Calculated properties

With HSE, we obtain for a neutral missing gold atom (V_{Au}) (4-fold site) in Ba-Mg-Au-Zn compound Ba2MgAu3Zn4 in #115 (periodic cell with 30 atoms) a N(E) within ~0.4 eV of EF of 0.481 states/eV per atom. Calculations on Fe6B2Si in Immm with SOGGA yield a N(E) within ~0.4 eV of EF of 0.910 states/eV per atom, a spin polarization ratio near the Fermi energy of -32.26 % and a largest atomic spin magnetic moment of 2.032 Bohr magnetons. Calculations on a neutral missing germanium atom (V_{Ge}) in copper germanium selenide in #157 (periodic cell with 36 atoms) with HSE yield a N(E) within ~0.4 eV of EF of 0.295 states/eV per atom. With SOGGA, we obtain for Cd substituting for Al (site 1 of 2) in WRu4Al3 in I4/mmm (1 in 12) a N(E) within ~0.4 eV of EF of 0.443 states/eV per atom. With WC, we obtain for manganese replacing tantalum (Mn_{Ta}) in tantalum molybdenum nitride (TaMoN) in #129 (1 of 8 replaced) a N(E) within ~0.4 eV of EF of 0.328 states/eV per atom, a spin polarization ratio near the Fermi energy of 12.19 %, a total spin magnetic moment of the cell of 3.917 Bohr magnetons and a largest atomic spin magnetic moment of 3.641 Bohr magnetons. Calculations on a neutral Zr vacancy (site 1 of 2) in HfZr3N4 in P-6m2 (32-atom cell) with LDA yield a N(E) within ~0.4 eV of EF of 0.270 states/eV per atom. Calculations on Sn2Ge13Si in #8 with r²SCAN yield a N(E) within ~0.4 eV of EF of 0.041 states/eV per atom. With LDA, we obtain for Hf3Ta2S3Se7 in P3m1 a N(E) within ~0.4 eV of EF of 0.348 states/eV per atom. With HSEsol, we obtain for tantalum replacing niobium (Ta_{Nb}) (site 8 of 8) in Nb8As3P5 in #25 (x_Ta = 12.5%) a N(E) within ~0.4 eV of EF of 0.157 states/eV per atom. Calculations on a neutral missing strontium atom (V_{Sr}) in SrFe2PAs in #107 (periodic cell with 25 atoms) with HISS yield a N(E) within ~0.4 eV of EF of 0.399 states/eV per atom. With HSE, we obtain for a neutral Pd vacancy (site 1 of 7) in Pt2Pd13 in P-1 (30-atom cell) a N(E) within ~0.4 eV of EF of 1.245 states/eV per atom. With r2SCAN-L, we obtain for rhodium replacing niobium (Rh_{Nb}) in niobium monoxide in #221 (x_Rh = 8.33%) a N(E) within ~0.4 eV of EF of 0.405 states/eV per atom, a spin polarization ratio near the Fermi energy of 0.58 %, a total spin magnetic moment of the cell of 1.103 Bohr magnetons and a largest atomic spin magnetic moment of 0.914 Bohr magnetons. With optB88-vdW, we obtain for FePdSb4 in P21/c a N(E) within ~0.4 eV of EF of 0.654 states/eV per atom. With GGA-PBEsol, we obtain for TbRh3B2 in P6/mmm a N(E) within ~0.4 eV of EF of 1.279 states/eV per atom, a spin polarization ratio near the Fermi energy of -69.66 % and a largest atomic spin magnetic moment of 5.900 Bohr magnetons. Calculations on La4YSn3 in I4/mcm with vdW-DF yield a N(E) within ~0.4 eV of EF of 1.118 states/eV per atom. Calculations on the Mn-Ir-Pt-Ga compound MnIrPtGa in #119 with r²SCAN yield a N(E) within ~0.4 eV of EF of 0.237 states/eV per atom and a largest atomic spin magnetic moment of 3.940 Bohr magnetons. With optB88-vdW, we obtain for Ir substituting for Co (site 3 of 3) in Mn3Co5Ni2 in P4/mmm (10% Ir) (remark: not the ground state) a N(E) within ~0.4 eV of EF of 1.451 states/eV per atom, a spin polarization ratio near the Fermi energy of -3.21 %, a total spin magnetic moment of the cell of 17.14 Bohr magnetons and a largest atomic spin magnetic moment of 1.688 Bohr magnetons. With LDA, we obtain for the Mg-Y-Pd compound Mg2YPd in #63 a N(E) within ~0.4 eV of EF of 0.579 states/eV per atom. Calculations on chromium replacing platinum (Cr_{Pt}) in fct CoPt (x_Cr = 25%) with GGA-PBEsol yield a N(E) within ~0.4 eV of EF of 1.519 states/eV per atom, a spin polarization ratio near the Fermi energy of 0.11 %, a total spin magnetic moment of the cell of 6.92 Bohr magnetons and a largest atomic spin magnetic moment of 1.587 Bohr magnetons. Calculations on tantalum chromium nitride (TaCrN) in #157 with HSE yield a N(E) within ~0.4 eV of EF of 0.417 states/eV per atom. With HSE03, we obtain for a neutral platinum-on-tellurium antisite (Pt_{Te}) in titanium platinum telluride (Ti6PtTe2) in #189 (periodic cell with 27 atoms) a N(E) within ~0.4 eV of EF of 0.673 states/eV per atom. With GGA-PBEsol, we obtain for a neutral missing oxygen atom (V_{O}) (next to 1 Fe) in barium scandium iron oxide (Ba3ScFe2O9) in #164 (periodic cell with 30 atoms) a N(E) within ~0.4 eV of EF of 0.286 states/eV per atom, a spin polarization ratio near the Fermi energy of -37.10 %, a total spin magnetic moment of the cell of 13.38 Bohr magnetons and a largest atomic spin magnetic moment of 2.966 Bohr magnetons. With r2SCAN+rVV10, we obtain for a substitutional beryllium atom (Be_{Co}) in hcp cobalt in #194 (1 of 36 replaced) a N(E) within ~0.4 eV of EF of 0.840 states/eV per atom, a spin polarization ratio near the Fermi energy of -65.97 % and a largest atomic spin magnetic moment of 1.849 Bohr magnetons. With GGA-PBEsol, we obtain for manganese replacing nickel (Mn_{Ni}) (site 2 of 2) in Co-Pt-Ni-Cu compound CoPt4Ni2Cu in #99 (x_Mn = 25%) a N(E) within ~0.4 eV of EF of 1.110 states/eV per atom, a spin polarization ratio near the Fermi energy of -17.82 %, a total spin magnetic moment of the cell of 10.74 Bohr magnetons and a largest atomic spin magnetic moment of 3.229 Bohr magnetons.